| formula | case | functional | remark | isotropic ¹⁷O hyperfine coupling a [MHz] | axial ¹⁷O hyperfine coupling b (A∥ = a + 2b) [MHz] | quadrupole coupling eQVzz/h of ¹⁷O [MHz] | field-gradient asymmetry η | net spin on the atom (in its Voronoi cell) [electrons] | net s spin on the atom (in its PAW sphere) [electrons] |
|---|---|---|---|---|---|---|---|---|---|
| ferroelectric orthorhombic hafnia | V_O–Si_Hf complex, charge -3, spin 1/2, on the O site with 3 Hf at a mean 2.10 Å, about C1 symmetry, nucleus: O with 3 Hf at 2.04 to 2.10 Å, 2.89 Å from the atom with the most spin | HSE06 | the electron may be partly the host's own | -7.05 | -3.85 | 1.94 | 0.39 | 0.037 | 0.001 |